Q: What does r²SCAN-D4//ωB97X-D3(BJ) give for the gas-phase ion-pair formation e⁻ + GeCl3(NMe2) → GeCl2(NMe2)⁺ + Cl⁻ + e⁻ (remark: not checked against measurements)?
A: The thermochemical threshold energy at 0 K is 7.55 eV.

Q: What does ωB97M-V//ωB97X-D3(BJ) give for rearranged CFBrI2⁺ → CBrI2⁺ + F (gas phase) (remark: not checked against measurements)?
A: The dissociation energy at 0 K is 2.64 eV.

Q: What does r2SCAN give for an O atom (bonded to 3 In and 1 Zn; 3.14 Å from the defect) at an O vacancy holding one H (charge +1; as H on metal; the missing O was bonded to 4 In; nearest metals In at 2.2 Å, In at 2.3 Å, In at 2.5 Å, In at 2.7 Å and Zn at 2.9 Å) in In-Zn-O in the amorphous phase (In:Zn at. ratio 5:1) (remark: such values missed their lab check; a learned potential made the glass)?
A: The quadrupole coupling C_Q of ¹⁷O is 2.52 MHz and the field-gradient asymmetry η is 0.47.

Task: estimate the rev-vdW-DF2 result for SbH3 on clean Cu(111) (undissociated, 1.14 molecules/nm²) (remark: the same calculation in r2SCAN+rVV10 missed its lab check; at best metastable, as a reacted form is lower in r2SCAN+rVV10).
Answer: adsorption energy (negative if bound) -0.66 eV

Q: What does r²SCAN+rVV10 give for one H2 molecule in a-BN (sp²) (in the limiting constriction of one cell, whose centre lies 1.6 Å from the nearest atom of the undistorted network, shortest contact 1.50 Å for H···N) (remark: not checked against measurements; the glass is a bond-switching model; for the intact gas, which may also react with the glass; the gas reacts beyond the saddle)?
A: The barrier to permeation (highest point of the easiest path through the glass, relative to the free gas) is 2.21 eV, the barrier to diffusion (highest point of the easiest path through the glass, relative to the lowest site) is 2.38 eV and the zero-point correction to the barrier to permeation is 0.19 eV.

Task: estimate the rev-vdW-DF2 result for AlCpCl adsorbed on Al/Rh-terminated RhAl(110) (remark: some starts fell apart, so it may be short-lived).
Answer: net Bader charge on the adsorbate 0.19 e, work function change on adsorption (one adsorbate per 1.01 nm²) -0.28 eV and highest harmonic wavenumber of the adsorbate 3094 cm-1

Q: What does ωB97M-V//r²SCAN+rVV10 give for the reaction SiHCl3 → SiHCl2* + Cl* on non-crystalline Al2O3 with 7.2 surface OH groups per square nanometer (1.11 nm² surface unit cell) (remark: not checked against measurements; a product has no bond to the surface, and might desorb; one patch of a glass that a learned potential made; other bonds change too; the slab has a lower form)?
A: The reaction energy (from the separated reactants to the adsorbed products) is -1.23 eV.

Task: estimate the transition-state theory on HSE06-D3(BJ)//r²SCAN+rVV10 result for the reaction Si-H* + GeH4 → Si-GeH3* + H2 on Si(100)-(2×1) with H-Si-Si-H surface dimers (one H per dimer atom) (1.18 nm² surface unit cell, gas-phase pressure of 10 Pa) (remark: r2SCAN+rVV10 missed its lab check on sticking probabilities; a lower path may exist; an upper limit; with estimated vibrations).
Answer: log10 of the net rate per site in s⁻¹, ignoring competing reactions (150 °C) -22.7, log10 of the net rate per site in s⁻¹, ignoring competing reactions (250 °C) -17.9, log10 of the net rate per site in s⁻¹, ignoring competing reactions (350 °C) -14.6 and log10 of the net rate per site in s⁻¹, ignoring competing reactions (450 °C) -12.2

Task: estimate the rev-vdW-DF2//r²SCAN+rVV10 result for the reaction HF(g) → HF(surface, split or whole) on rearranged model of free-OH-bearing amorphous SiO2 with HF adsorbed at an areal density of 4.1 nm⁻² (surface unit cell of 1.45 nm²) (remark: not checked against measurements; a rebuilt layer, which a real surface needn't reach; its edge-sharing tetrahedra may be unusually reactive; one patch of a glass that a learned potential made).
Answer: mean reaction energy (from zero up to this coverage) -1.31 eV and mean reaction energy (from 2.8 per nm² up to this coverage) -0.77 eV

Task: estimate the r2SCAN result for an O vacancy in a TaC(001)/monoclinic HfO2(001)/TaC(001) stack (site in the monoclinic-phase HfO2 film with 3 Hf bonds, 9.0 Å from the electrode's outermost plane at interface 1, 7.5×10¹³ cm⁻²) (remark: one site in one model; not checked against measurements).
Answer: formation energy at the electrode's Fermi level (against O2 molecules) 6.74 eV, scavenging energy to move this site's O into the electrode (negative if favourable) (between the electrode's inner atoms) 7.95 eV, scavenging energy to move this site's O into the electrode (negative if favourable) (in a vacancy of C that the electrode already has) 3.91 eV and energy to move this site's O to the nearer interface (negative if favourable) 2.74 eV

Task: estimate the HSE06 result for interstitial titanium (Ti_i) in 4H-silicon carbide (P6_3mc, No. 186) (4H polytype, charge 0, spin 1, about Cs symmetry, nucleus: C with 4 Si at 1.88 to 1.89 Å, 4.99 Å from the atom with the most spin, mean of 2 alike) (remark: the ground state is unsure).
Answer: isotropic ¹³C hyperfine coupling a 7.19 MHz, axial ¹³C hyperfine coupling b (A∥ = a + 2b) 0.33 MHz, net spin on the atom (in its Voronoi cell) 0.006 electrons, net s spin on the atom (in its PAW sphere) 0.002 electrons and net p spin on the atom (in its PAW sphere) 0.003 electrons

Task: estimate the optB88-vdW//rev-vdW-DF2 result for SiCl3CH3(a) → CH3(a) + SiCl3(a) at the Si-terminated Mo3Si(110) surface (remark: the same calculation in rev-vdW-DF2 missed its lab check; only an estimate, as no saddle converged; further bonds break past the saddle).
Answer: activation barrier from the adsorbed reactant 1.40 eV and energy of the transition state relative to the gas-phase reactant 0.82 eV